Relaxed structures from a DFT study of N on O's site near the interface of amorphous Al2O3 on amorphous In3GaZn2O8

They can include metastable forms and reference structures, such as a clean host or a free molecule. Learned potentials proposed many of the starting structures, and made any amorphous part.

A periodic cell (Al52Ga10In30NO157Zn20, charge +1), relaxed in r2SCAN:
270
Lattice="11 0 0 0 11 0 0 0 26.1985" pbc="T T T"
O 0.368 10.082 0.191
O 7.567 9.482 0.252
In 8.251 3.52 0.45
O 5.536 7.157 0.604
In 2.583 3.735 0.666
Zn 7.003 0.257 0.849
Zn 3.632 0.351 0.802
O 9.268 5.189 0.971
Ga 5.747 5.275 1.059
In 3.465 7.45 1.096
O 1.324 7.736 1.129
In 9.421 9.104 1.109
O 6.014 3.188 1.17
O 3.878 5.207 1.431
In 0.14 6.007 1.413
Zn 0.061 2.398 1.635
O 3.297 9.67 1.727
O 9.191 2.24 1.755
O 3.32 2.032 1.942
Zn 1.364 9.744 1.945
O 1.055 3.971 2.246
O 5.875 0.117 2.43
O 9.489 7.469 2.398
O 0.88 0.795 2.596
O 8.88 10.528 2.586
O 6.583 5.634 2.732
Zn 8.518 5.704 2.705
In 5.364 2.117 2.817
O 3.96 7.257 3.142
Zn 4.166 5.191 3.438
Ga 2.374 1.515 3.503
Ga 10.344 0.084 3.561
Zn 8.899 2.697 3.6
O 0.634 6.495 3.573
O 0.265 9.427 3.593
In 4.333 9.436 3.557
O 7.183 1.932 3.986
O 9.493 4.489 4.003
Ga 10.258 7.706 4.106
O 6.223 8.901 4.134
O 4.751 3.524 4.227
In 7.29 10.691 4.183
O 3.581 0.34 4.293
In 0.694 4.439 4.304
Zn 2.365 7.113 4.307
In 6.502 6.881 4.546
O 10.067 1.482 4.681
O 2.694 5.278 4.822
O 1.8 2.585 4.896
O 8.612 7.116 5.004
O 3.044 8.697 5.227
Zn 1.27 9.466 5.29
O 6.929 4.946 5.647
O 8.883 10.155 5.589
In 6.312 2.83 5.666
O 10.957 8.063 5.852
O 6.323 0.423 6.032
Zn 4.284 0.395 6.112
In 9.025 4.995 6.054
In 3.159 3.87 6.194
O 5.21 6.913 6.193
O 0.175 4.843 6.301
Zn 1.187 1.612 6.515
In 9.188 0.982 6.574
O 4.475 2.29 6.602
O 1.324 10.682 6.719
O 8.155 2.896 6.767
In 8.974 8.402 6.85
Zn 0.48 6.576 7.1
Zn 5.93 5.489 7.245
In 3.932 8.169 7.157
O 10.676 1.837 7.626
O 9.427 6.415 7.63
O 2.122 2.846 7.824
O 4.306 10.22 7.762
O 1.901 7.782 7.899
O 7.209 8.731 7.949
O 4.239 4.659 7.969
Ga 1.028 9.508 8.083
In 6.451 10.743 8.062
O 8.361 0.542 8.517
O 10.292 9.044 8.561
In 4.015 2.569 8.693
In 7.742 2.861 8.829
O 6.878 4.92 8.881
O 5.879 1.694 8.964
In 0.395 2.925 9.185
O 4.52 7.56 9.169
Zn 8.717 5.661 9.252
O 9.525 3.924 9.674
O 1.854 9.91 9.659
In 6.603 8.105 9.832
In 4.832 5.429 9.893
Zn 2.475 7.671 10.002
In 3.923 10.31 9.983
Ga 10.313 8.101 10.184
O 6.027 10.112 10.206
O 3.207 1.261 10.337
In 9.069 0.188 10.438
O 0.665 6.898 10.435
O 8.639 7.287 10.415
O 10.75 1.461 10.632
O 1.76 3.735 10.585
O 4.652 3.493 10.702
O 7.794 2.051 10.78
Zn 1.02 0.043 11.032
Zn 5.893 1.96 11.007
O 6.151 6.521 11.202
O 3.24 6.104 11.252
Ga 3.093 2.77 11.417
O 10.554 9.51 11.351
O 3.361 8.963 11.539
In 9.229 3.061 11.774
In 1.277 5.416 11.754
Zn 7.992 6.493 12.168
In 4.595 7.409 12.317
O 10.732 4.168 12.482
N 8.601 10.845 12.505
Zn 6.607 10.609 12.594
O 5.457 1.184 12.703
O 8.034 4.648 12.737
O 6.096 8.743 12.789
O 1.727 0.216 12.886
O 9.199 1.105 13.082
Ga 9.825 9.339 13.143
O 2.959 2.912 13.243
O 8.709 7.815 13.444
In 2.437 9.303 13.395
O 0.556 8.497 13.811
Ga 1.816 1.637 13.986
O 1.039 5.635 14.013
O 3.415 7.465 13.971
O 5.606 3.876 14.153
Al 10.886 4.311 14.202
Ga 5.919 2.002 14.255
Al 7.388 4.264 14.308
Zn 3.774 4.253 14.426
In 7.089 8.574 14.578
O 0.638 2.834 14.709
O 7.649 2.558 14.751
O 6.62 10.624 14.761
Al 0.747 7.125 14.895
O 9.648 10.058 14.947
In 9.06 1.065 15.247
O 9.545 4.541 15.335
O 7.258 5.689 15.428
O 2.996 9.396 15.503
O 1.876 1.013 15.796
Al 3.61 7.633 15.777
O 4.007 5.718 15.866
O 10.244 7.241 15.873
O 5.582 7.68 15.944
O 5.228 1.577 16.005
Al 8.918 6.076 16.093
O 1.909 6.91 16.191
O 2.963 3.447 16.273
Al 9.825 8.947 16.27
Al 6.226 0.123 16.368
Al 5.711 5.861 16.411
Al 1.938 10.397 16.395
Al 1.119 2.568 16.502
Al 2.34 5.197 16.643
O 8.122 8.359 16.592
O 10.336 2.038 16.758
O 7.883 0.392 16.931
Al 4.514 2.861 17.028
O 0.667 4.327 17.013
O 0.374 9.71 16.984
Al 9.741 3.669 17.249
O 5.682 4.192 17.265
O 5.531 9.852 17.363
Al 6.552 8.281 17.476
O 8.868 5.247 17.682
O 3.745 7.887 17.797
O 8.042 2.946 17.864
O 6.555 6.434 17.984
O 2.743 10.577 18.025
Al 7.221 4.488 18.151
Al 4.123 9.495 18.332
Al 7.932 1.298 18.414
O 1.439 2.38 18.445
O 2.528 5.351 18.396
O 4.16 2.055 18.553
Al 0.697 9.649 18.733
Al 2.664 7.026 18.894
Al 2.593 1.143 19.003
Al 1.048 4.443 18.983
O 10.317 3.542 19.106
O 6.458 0.663 19.19
O 1.32 8.104 19.194
O 6.796 8.588 19.239
O 10.079 9.158 19.32
O 9.349 0.93 19.423
Al 10.898 1.858 19.436
O 0.037 5.849 19.417
O 0.876 0.206 19.565
Al 7.176 6.855 19.709
O 7.462 4.787 19.893
Al 9.414 5.091 19.87
Al 10.605 7.494 19.944
O 8.889 6.863 20.03
Al 5.108 1.595 20.054
O 4.479 9.448 20.112
Al 6.349 10.034 20.307
Al 9.429 10.416 20.342
O 3.416 6.826 20.479
O 3.346 0.955 20.582
O 1.851 4.28 20.771
O 5.905 6.439 20.883
O 5.941 2.867 21.012
O 7.927 10.255 21.111
O 0.512 1.95 21.158
Al 6.129 4.679 21.337
Al 4.785 7.789 21.28
O 5.56 0.395 21.415
Al 2.922 5.505 21.536
Al 0.956 0.246 21.558
O 9.812 4.685 21.567
O 0.082 7.506 21.644
O 2.057 9.856 21.568
Al 3.792 10.479 21.582
O 10.398 10.475 21.781
O 6.105 8.836 21.932
Al 1.377 3.141 22.055
O 4.343 4.62 22.152
Al 6.517 1.693 22.371
Al 1.665 8.195 22.387
Al 0.059 5.794 22.489
O 3.604 8.307 22.572
O 8.185 2.308 22.7
O 1.851 6.311 22.69
Al 7.472 9.601 22.689
O 7.171 4.887 22.836
O 2.773 2.52 23.009
Al 8.822 4.147 22.959
O 0.59 4.074 23.284
O 1.061 0.552 23.417
O 3.968 10.957 23.351
Al 4.153 3.497 23.527
O 8.902 8.893 23.468
Al 10.355 9.97 23.456
O 6.964 0.099 23.576
O 5.585 2.458 23.704
O 9.764 5.9 23.733
Al 2.684 0.984 23.917
O 0.718 8.861 23.853
O 4.958 6.411 24.053
Al 4.12 7.896 24.208
Al 8.617 1.603 24.294
Al 6.516 5.761 24.253
Al 9.189 7.374 24.433
Al 5.39 10.803 24.408
O 9.841 0.335 24.553
O 9.345 3.387 24.592
O 5.369 9.083 24.812
O 7.505 7.113 24.865
Al 0.08 3.854 24.953
Al 0.548 0.616 25.349
O 3.999 3.408 25.31
O 2.781 8.036 25.317
O 2.36 0.672 25.58
Al 5.69 2.609 25.605
O 6.567 4.596 25.582
Al 0.994 8.426 25.62
O 7.482 1.797 25.658
O 10.232 7.801 25.772
O 5.192 0.79 25.856
O 0.423 2.333 25.855
O 1.043 4.955 25.936
Al 6.526 8.223 25.86

A periodic cell (Al52Ga10In30NO157Zn20, charge +4, net moment 1 μB), relaxed in r2SCAN:
270
Lattice="11 0 0 0 11 0 0 0 26.1985" pbc="T T T"
O 0.388 10.086 0.216
O 7.572 9.485 0.27
In 8.273 3.538 0.422
In 2.574 3.728 0.636
O 5.55 7.142 0.604
Zn 3.654 0.343 0.815
Zn 7.006 0.261 0.849
O 9.273 5.205 0.973
Ga 5.737 5.255 1.042
In 3.498 7.449 1.11
In 9.445 9.158 1.075
O 6.018 3.204 1.172
O 1.367 7.745 1.175
O 3.864 5.204 1.427
In 0.132 6.046 1.398
Zn 0.065 2.454 1.622
O 9.202 2.255 1.745
O 3.295 9.666 1.745
O 3.301 2.045 1.948
Zn 1.362 9.754 1.963
O 1.063 3.996 2.284
O 5.842 0.131 2.436
O 9.466 7.522 2.37
O 0.85 0.828 2.586
O 8.844 10.572 2.571
O 6.561 5.614 2.722
Zn 8.48 5.776 2.656
In 5.336 2.137 2.784
O 4.003 7.233 3.189
Zn 4.053 5.137 3.406
Ga 10.308 0.157 3.514
Ga 2.327 1.561 3.493
Zn 8.856 2.761 3.546
O 0.57 6.53 3.616
O 0.214 9.478 3.601
In 4.285 9.471 3.57
O 7.165 1.972 3.976
O 9.429 4.539 3.985
Ga 10.201 7.764 4.07
In 7.233 10.721 4.121
O 4.64 3.484 4.236
Zn 2.327 7.114 4.245
O 6.147 8.951 4.224
O 3.484 0.346 4.299
In 0.606 4.454 4.311
In 6.338 6.89 4.448
O 10.075 1.555 4.679
O 2.611 5.283 4.83
O 1.715 2.563 4.941
O 8.501 7.146 4.93
O 2.941 8.7 5.198
Zn 1.188 9.51 5.289
In 6.239 2.863 5.622
O 6.795 4.971 5.609
O 8.803 10.242 5.551
O 10.82 8.148 5.872
O 6.253 0.512 6.007
In 8.891 5.077 5.983
Zn 4.21 0.462 6.068
In 3.09 3.832 6.138
O 5.176 6.969 6.208
O 0.031 4.814 6.332
In 9.035 1.12 6.446
Zn 1.065 1.542 6.525
O 4.427 2.324 6.661
In 8.79 8.444 6.685
O 8.107 3.016 6.752
O 1.372 10.645 6.794
Zn 0.33 6.583 7.007
In 3.834 8.202 7.073
Zn 5.802 5.484 7.204
O 9.298 6.54 7.569
O 4.197 10.262 7.713
O 10.587 1.486 7.844
O 1.993 2.823 7.788
O 1.754 7.749 7.856
O 7.148 8.843 7.908
O 4.1 4.68 7.973
In 6.309 10.801 8.021
Ga 0.991 9.47 8.114
O 8.133 0.737 8.375
In 3.885 2.596 8.711
O 10.209 9.286 8.735
In 7.555 2.884 8.784
O 6.77 4.938 8.853
O 5.722 1.693 9.068
In 0.366 3.021 9.131
Zn 8.578 5.761 9.145
O 4.347 7.647 9.111
In 9.711 0.23 9.542
O 9.478 4.015 9.506
In 6.484 8.088 9.694
In 4.671 5.459 9.848
Zn 2.286 7.532 9.806
O 1.784 9.708 9.801
In 3.8 10.282 9.866
O 5.874 10.057 10.159
Ga 10.151 8.182 10.318
O 2.996 1.238 10.383
O 8.491 7.341 10.389
O 1.752 3.859 10.521
O 0.464 6.93 10.471
O 10.876 1.502 10.626
O 4.534 3.53 10.719
O 7.733 2.236 10.828
Zn 1.212 0.187 11.114
Zn 5.83 2.067 11.081
O 5.998 6.542 11.087
O 3.089 6.289 11.183
Ga 2.978 2.808 11.428
N 8.183 0.267 11.51
In 9.056 3.556 11.543
O 10.332 9.588 11.514
In 1.197 5.471 11.77
O 3.77 9.398 11.846
Zn 7.777 6.749 12.206
Zn 5.676 10.286 12.211
In 4.542 7.415 12.302
O 10.774 4 12.419
O 8.62 0.407 12.574
O 5.447 1.101 12.673
O 7.943 4.873 12.695
O 6.266 8.553 12.77
O 1.629 0.188 13.02
O 2.957 2.922 13.26
Ga 10.092 9.104 13.274
O 8.757 7.858 13.524
In 2.548 9.369 13.529
O 0.714 8.398 13.844
O 0.98 5.587 13.957
O 3.46 7.472 13.991
Ga 1.88 1.635 14.063
Al 10.902 4.201 14.139
O 5.845 3.609 14.195
Ga 6.173 1.705 14.258
Al 7.588 4.199 14.3
O 8 2.363 14.382
Zn 4.037 4.063 14.493
In 7.124 8.706 14.619
O 0.604 2.743 14.759
O 6.63 10.75 14.799
Al 0.801 7.022 14.941
O 9.74 10.122 14.866
O 9.46 4.529 15.067
O 7.288 5.642 15.409
In 9.208 1.086 15.479
O 3.058 9.368 15.583
O 4.11 5.66 15.843
Al 3.691 7.585 15.813
O 1.963 1.003 15.858
O 10.259 7.24 15.852
O 5.652 7.679 15.948
Al 8.974 5.989 15.998
O 5.389 1.594 16.081
O 1.988 6.823 16.184
O 3.045 3.403 16.295
Al 9.87 8.967 16.268
Al 5.802 5.848 16.425
Al 6.29 0.123 16.495
Al 2.005 10.387 16.465
Al 1.21 2.559 16.572
O 8.151 8.526 16.566
Al 2.437 5.138 16.668
O 10.444 2.006 16.9
O 7.974 0.366 17.01
O 0.696 4.297 17.002
O 0.402 9.719 16.99
Al 4.613 2.838 17.093
O 5.758 4.189 17.313
Al 9.848 3.619 17.448
O 5.569 9.815 17.388
Al 6.626 8.275 17.5
O 8.954 5.185 17.579
O 3.802 7.834 17.81
O 8.124 2.906 17.887
O 6.684 6.435 17.969
O 2.789 10.535 18.08
Al 7.316 4.477 18.156
O 2.59 5.31 18.416
Al 4.172 9.443 18.376
Al 7.979 1.279 18.514
O 1.512 2.4 18.509
O 4.205 2.026 18.592
Al 0.75 9.633 18.765
Al 2.725 6.986 18.934
Al 2.643 1.119 19.058
Al 1.14 4.414 19.078
O 6.484 0.627 19.194
O 10.382 3.52 19.204
O 1.374 8.072 19.179
O 6.868 8.571 19.257
O 0.094 5.812 19.45
O 10.141 9.139 19.351
O 9.401 0.914 19.491
Al 10.961 1.823 19.505
O 0.926 0.203 19.575
Al 7.249 6.842 19.726
O 7.568 4.764 19.894
Al 9.482 5.082 19.986
Al 10.676 7.47 19.967
Al 5.144 1.553 20.097
O 8.96 6.844 20.053
O 4.537 9.4 20.142
Al 6.396 9.988 20.355
Al 9.479 10.381 20.387
O 3.465 6.8 20.52
O 3.406 0.904 20.621
O 1.909 4.269 20.822
O 5.96 6.397 20.865
O 6.002 2.839 21.017
O 7.975 10.231 21.145
O 0.573 1.928 21.205
Al 4.85 7.745 21.322
O 5.623 0.358 21.445
Al 6.176 4.648 21.351
Al 0.999 0.228 21.615
O 9.877 4.664 21.647
Al 2.979 5.492 21.596
O 2.076 9.829 21.576
Al 3.825 10.405 21.629
O 0.146 7.471 21.668
O 10.443 10.457 21.821
O 6.178 8.79 21.955
Al 1.431 3.123 22.102
O 4.402 4.591 22.174
Al 6.565 1.668 22.386
Al 1.706 8.184 22.417
Al 0.13 5.782 22.563
O 3.66 8.349 22.577
O 8.227 2.286 22.72
O 1.924 6.315 22.749
Al 7.527 9.575 22.729
O 7.221 4.872 22.843
O 2.824 2.485 23.024
Al 8.848 4.098 22.991
O 0.672 4.074 23.326
O 4.011 10.939 23.38
O 1.099 0.531 23.458
Al 4.198 3.464 23.536
O 8.954 8.873 23.512
Al 10.4 9.957 23.498
O 7.03 0.088 23.615
O 5.625 2.424 23.718
O 9.845 5.877 23.811
Al 2.728 0.961 23.948
O 0.762 8.847 23.882
O 5.014 6.444 24.001
Al 6.554 5.764 24.246
Al 4.159 7.912 24.219
Al 8.622 1.552 24.314
Al 5.437 10.803 24.43
Al 9.239 7.352 24.476
O 9.877 0.324 24.594
O 9.376 3.362 24.616
O 5.41 9.084 24.83
O 7.549 7.096 24.894
Al 0.095 3.882 24.969
O 4.028 3.402 25.316
O 2.822 8.032 25.339
Al 0.581 0.63 25.373
O 2.388 0.664 25.61
Al 5.714 2.604 25.61
O 6.575 4.589 25.571
Al 1.041 8.423 25.644
O 7.499 1.795 25.681
O 10.284 7.788 25.814
O 5.218 0.786 25.883
O 0.487 2.361 25.871
Al 6.556 8.21 25.871
O 1.052 4.98 25.963

A periodic cell (Al52Ga10In30NO157Zn20, charge +2, net moment 1 μB), relaxed in r2SCAN:
270
Lattice="11 0 0 0 11 0 0 0 26.1985" pbc="T T T"
O 7.58 9.502 0.244
O 0.382 10.095 0.2
In 8.26 3.559 0.425
In 2.58 3.752 0.642
O 5.539 7.162 0.573
Zn 3.656 0.359 0.806
Zn 7.04 0.279 0.867
O 9.265 5.228 0.956
Ga 5.739 5.282 1.042
In 3.486 7.466 1.1
O 1.353 7.758 1.146
In 9.442 9.15 1.075
O 6.019 3.221 1.159
O 3.87 5.226 1.42
In 0.132 6.051 1.4
Zn 0.059 2.451 1.623
O 9.193 2.271 1.728
O 3.294 9.684 1.728
O 3.305 2.059 1.926
Zn 1.364 9.763 1.961
O 1.056 4.007 2.253
O 5.853 0.142 2.418
O 9.474 7.523 2.368
O 8.847 10.577 2.545
O 0.862 0.833 2.569
O 6.563 5.658 2.712
Zn 8.49 5.771 2.67
In 5.342 2.145 2.781
O 3.965 7.266 3.16
Zn 4.104 5.194 3.423
Ga 10.313 0.145 3.509
Ga 2.341 1.566 3.481
Zn 8.864 2.751 3.556
O 0.587 6.538 3.581
O 0.231 9.484 3.595
In 4.291 9.473 3.562
O 7.159 1.975 3.954
O 9.445 4.538 3.969
Ga 10.21 7.761 4.08
In 7.25 10.731 4.147
O 4.685 3.524 4.204
O 6.17 8.95 4.161
O 3.519 0.369 4.278
In 0.638 4.468 4.292
Zn 2.324 7.136 4.271
In 6.418 6.915 4.5
O 10.049 1.54 4.639
O 2.64 5.301 4.821
O 1.753 2.598 4.904
O 8.546 7.161 4.952
O 2.946 8.74 5.19
Zn 1.187 9.536 5.324
In 6.258 2.885 5.61
O 6.842 5.002 5.609
O 8.835 10.227 5.554
O 10.865 8.135 5.846
O 6.264 0.485 5.989
In 8.941 5.054 5.999
Zn 4.233 0.467 6.068
In 3.094 3.876 6.18
O 5.134 6.952 6.17
O 0.084 4.865 6.279
In 9.124 1.076 6.501
Zn 1.121 1.621 6.515
O 4.454 2.342 6.615
O 8.098 2.98 6.709
In 8.899 8.469 6.784
O 1.272 10.69 6.821
Zn 0.373 6.595 7.032
In 3.838 8.224 7.081
Zn 5.84 5.518 7.208
O 10.601 1.895 7.607
O 9.338 6.502 7.573
O 4.214 10.279 7.7
O 2.075 2.844 7.821
O 1.77 7.779 7.831
O 7.127 8.785 7.845
O 4.154 4.679 7.958
In 6.371 10.789 8.002
Ga 0.926 9.502 8.151
O 8.246 0.68 8.419
In 3.957 2.562 8.696
O 10.178 9.159 8.67
In 7.652 2.893 8.757
O 6.816 4.943 8.832
O 5.818 1.702 9.026
O 4.351 7.618 9.09
In 0.374 2.906 9.195
Zn 8.614 5.778 9.174
O 9.493 4.039 9.553
In 6.491 8.05 9.657
In 4.665 5.436 9.847
Zn 2.275 7.514 9.786
O 1.825 9.642 9.795
In 3.817 10.283 9.894
O 5.893 10.032 10.076
In 9.066 0.277 10.286
O 3.064 1.233 10.301
Ga 10.173 8.161 10.273
O 0.456 6.857 10.422
O 8.493 7.346 10.428
O 10.806 1.345 10.542
O 1.734 3.766 10.587
O 4.576 3.5 10.709
O 7.815 2.193 10.801
Zn 5.897 2.002 11.054
O 5.984 6.523 11.052
Zn 1.009 10.96 11.1
O 3.074 6.26 11.173
Ga 3.033 2.73 11.418
O 10.517 9.516 11.495
In 8.96 3.657 11.566
In 1.173 5.424 11.752
O 3.854 9.394 11.863
N 7.893 10.615 11.933
Zn 5.914 10.262 12.171
Zn 7.734 6.846 12.281
In 4.533 7.394 12.294
O 10.705 3.999 12.452
O 5.357 1.107 12.645
O 7.92 4.935 12.795
O 6.294 8.378 12.844
O 1.641 0.195 12.968
O 8.597 10.58 13.054
O 2.96 2.91 13.251
Ga 10.045 9.223 13.294
In 2.565 9.382 13.504
O 8.85 7.818 13.626
O 0.706 8.474 13.883
Ga 1.871 1.624 14.034
O 0.936 5.611 13.952
O 3.426 7.462 13.977
Ga 6.119 1.678 14.218
O 5.81 3.6 14.218
Al 10.88 4.213 14.164
Al 7.532 4.173 14.345
O 7.961 2.348 14.363
Zn 4.003 4.057 14.478
In 7.228 8.796 14.609
O 0.64 2.771 14.751
O 6.46 10.734 14.811
Al 0.798 7.062 14.923
O 9.875 10.119 15.057
O 9.497 4.467 15.232
In 9.181 1.038 15.417
O 7.296 5.592 15.481
O 3.093 9.381 15.578
O 1.949 0.991 15.844
O 4.106 5.663 15.83
Al 3.698 7.595 15.784
O 10.298 7.213 15.928
Al 8.974 6.012 16.046
O 5.658 7.682 15.961
O 5.342 1.621 16.088
O 1.992 6.837 16.17
O 3.028 3.413 16.294
Al 5.784 5.866 16.436
Al 9.924 8.93 16.36
Al 6.217 0.145 16.495
Al 1.197 2.553 16.547
Al 2.014 10.374 16.458
Al 2.432 5.154 16.649
O 8.175 8.5 16.602
O 10.421 2.009 16.857
O 7.911 0.389 16.967
O 0.704 4.303 17.009
Al 4.589 2.865 17.095
O 0.476 9.661 17.054
Al 9.824 3.646 17.341
O 5.721 4.214 17.349
O 5.559 9.824 17.417
Al 6.619 8.283 17.488
O 8.955 5.224 17.652
O 8.1 2.933 17.84
O 3.794 7.835 17.818
O 6.668 6.443 17.99
O 2.793 10.544 18.092
Al 7.298 4.498 18.153
O 2.59 5.313 18.404
Al 4.161 9.439 18.38
Al 7.965 1.302 18.461
O 1.499 2.391 18.489
O 4.191 2.048 18.602
Al 0.799 9.629 18.802
Al 2.731 6.979 18.935
Al 1.119 4.419 19.025
Al 2.639 1.132 19.053
O 10.365 3.528 19.148
O 6.483 0.655 19.191
O 1.396 8.067 19.241
O 6.865 8.586 19.256
O 10.157 9.143 19.345
O 9.387 0.919 19.444
O 0.099 5.824 19.44
Al 10.943 1.841 19.464
O 0.92 0.215 19.586
Al 7.245 6.859 19.723
O 7.549 4.76 19.898
Al 9.474 5.081 19.919
O 8.955 6.85 20.042
Al 10.671 7.472 19.966
Al 5.139 1.568 20.092
O 4.531 9.406 20.146
Al 6.39 10.007 20.337
Al 9.473 10.396 20.356
O 3.486 6.792 20.516
O 3.393 0.913 20.624
O 1.902 4.273 20.799
O 5.971 6.413 20.877
O 5.993 2.848 21.02
O 7.971 10.247 21.126
O 0.544 1.95 21.183
Al 6.184 4.658 21.337
Al 4.853 7.752 21.326
O 5.616 0.369 21.436
Al 0.987 0.249 21.583
O 9.869 4.676 21.604
Al 2.974 5.49 21.578
O 2.06 9.841 21.563
Al 3.814 10.409 21.622
O 0.12 7.488 21.671
O 10.43 10.479 21.799
O 6.175 8.806 21.956
Al 1.411 3.137 22.078
O 4.396 4.595 22.166
Al 6.564 1.678 22.379
Al 1.693 8.195 22.402
Al 0.111 5.792 22.529
O 3.649 8.371 22.565
O 8.224 2.305 22.711
O 1.911 6.324 22.718
Al 7.525 9.599 22.712
O 7.216 4.883 22.837
O 2.804 2.5 23.014
Al 8.854 4.132 22.972
O 0.651 4.086 23.307
O 1.086 0.54 23.435
O 4.001 10.954 23.369
Al 4.188 3.467 23.524
O 8.954 8.899 23.493
Al 10.401 9.986 23.478
O 7.02 0.104 23.597
O 5.616 2.431 23.709
O 9.815 5.893 23.768
Al 2.712 0.971 23.93
O 0.756 8.865 23.866
O 5.012 6.474 23.962
Al 6.544 5.784 24.231
Al 4.154 7.936 24.207
Al 8.632 1.592 24.308
Al 9.23 7.373 24.449
Al 5.432 10.827 24.421
O 9.873 0.347 24.579
O 9.375 3.386 24.603
O 5.4 9.109 24.82
O 7.539 7.122 24.869
Al 0.099 3.884 24.961
O 4.021 3.417 25.302
O 2.813 8.044 25.319
Al 0.575 0.638 25.37
O 2.381 0.669 25.591
Al 5.708 2.618 25.605
O 6.566 4.615 25.559
Al 1.03 8.436 25.629
O 7.498 1.814 25.667
O 10.274 7.801 25.787
O 5.213 0.807 25.87
O 0.478 2.366 25.859
O 1.051 4.992 25.944
Al 6.552 8.234 25.856
